Calculated properties

compound	case	functional	remark	ΔWF upon coating [eV]
clean Cu(100)	ordered monolayer of the thiol C8H18S (R-SH → RS* + ½ H2, R = octyl), Γ = 3.94 molecules nm⁻², 1/cell	optB88-vdW on rev-vdW-DF2 geometries	this kind of calculation missed its lab check; without the metal adatoms that real thiolates bind; such changes were mostly too negative; noisy by about 0.05 eV	-1.50